Simulation summary

- Ba₂MgAgAl₄ [C2/m]: r2SCAN+SOC density of states within about 0.2 eV of the Fermi energy 0.591 states/eV per atom
- Ti₃Si [Fm-3m]: optB86b-vdW formation energy -0.34 eV per atom
- Sc₂CrMnCSi₂ [Cm], ordering with Cm symmetry, 33% of pairs unlike: v2-sregTM density of states within about 0.4 eV of the Fermi energy 0.541 states/eV per atom, spin polarisation near the Fermi level 13.36 %, largest on-site spin moment 1.352 Bohr magnetons
- MgBeZn₄S₆ [Cm], uniaxial [100] strain of +2%: DFT-HSE06 theoretical VBM–CBM gap 3.78 eV
- MnFe₃Co₂Pd₂ [Amm2], at a pressure of 15 GPa: DFT-r2SCAN magnetic moment 2.03 μB/atom
- Cu₁₂In₃Sn [P4/mmm]: SevenNet-l3i5 (machine-learned potential) formation energy 0.02 eV per atom
- WTi₈ [I4/mmm], in the WMo₈ lattice: DFT-PBEsol density of states within about 0.2 eV of the Fermi energy 1.814 states/eV per atom
- Co₄AgIr [P4/mmm]: SCAN density of states within about 0.2 eV of the Fermi energy 0.862 states/eV per atom, spin polarisation near the Fermi level -39.81 %, largest on-site spin moment 1.956 Bohr magnetons
- V₇Ru [I4/mmm], uniaxial [001] strain of -1.5%: SOGGA11 density of states within about 0.2 eV of the Fermi energy 1.242 states/eV per atom, ΔE vs. the undeformed cell 2.181 meV/atom, σ_uniaxial (tensile > 0) -3.017 GPa
- Rb₂BaCd₂S₄ [C2/m]: DFT-r2SCAN volume 31.0 Å³/atom
- Sr₃MnN₃ [P6₃/m], AFM, alternating (0001) planes: DFT-HSE06 largest on-site spin moment 1.866 Bohr magnetons
- AgInOS [P2₁/c], in the AgGaOS lattice: DFT-PBEsol theoretical smallest valence-to-conduction band gap at the same k-point 0.451 eV
- In9GaPb2 [P4/mmm], +1% biaxial strain in the (010) plane: DFT-r2SCAN density of states within about 0.4 eV of the Fermi energy 0.466 states/eV per atom
- Ge₃Se [Cmcm]: DFT-r2SCAN formation energy 0.33 eV per atom
- In₃Al₂PSb₄ [C2]: WC reciprocal of the direction-averaged inverse hole effective mass 0.081 m_e
- YHg2Ga2 [I4/mmm]: DFT-r2SCAN calculated density 9.611 g/cm3, mean nearest-neighbour distance 2.812 angstrom, cell length a 4.255 angstrom, cell length c 12.01 angstrom, ⟨dNN⟩ (Hg site, 5-fold coordination) 2.695 angstrom
- tetragonal copper nitroprusside (FeCuC₅N₆O): DFT-HSE06 strong-absorption onset (α = 10 μm⁻¹) 4.341 eV, reflectivity at 589 nm 5.927 %, 589 nm refractive index 1.644, extinction coefficient k at 589 nm 0.000, 193 nm refractive index 2.036, extinction coefficient k at 193 nm 0.222
- YZn₂AlGa [P4/nmm]: DFT-r2SCAN density of states within about 0.4 eV of the Fermi energy 0.236 states/eV per atom, energy relative to the Pma2 ordering -34.35 meV/atom
- W₂B [I4/mcm], [001], [100] shear strain component = +3.6%: DFT-HSE06 density of states within about 0.2 eV of the Fermi energy 0.413 states/eV per atom, ΔE vs. the undeformed cell 7.629 meV/atom, tangential stress 6.005 GPa
- In₄Bi₂Se₉ [P-1]: HSE06+D3(BJ) theoretical smallest valence-to-conduction band gap at the same k-point 1.598 eV
- BaSbAs₂ [C2/m], at a pressure of 1 GPa: DFT-r2SCAN density of states within about 0.2 eV of the Fermi energy 0.059 states/eV per atom
- In₂Au₄SbBi [Fmmm]: DFT-HSE06 density of states within about 0.4 eV of the Fermi energy 0.310 states/eV per atom
- HfPt₂Se₆ [C2/m]: HSE06+D3(BJ) (remark: doubtful) extinction coefficient k at 589 nm 1.225
- BaAl₂ZrO₆ [P4/mmm]: AM05 theoretical smallest valence-to-conduction band gap at the same k-point 2.136 eV